DFT-r2SCAN predicts that Ge at the P position (next to 4 Al) in InAl<sub>2</sub>P<sub>2</sub>As (space group P3m1, No. 156) (1 in 8) (remark: doubtful: it includes the strain energy of another functional's geometry) has a ΔE<sub>sub</sub> of 2.14 eV.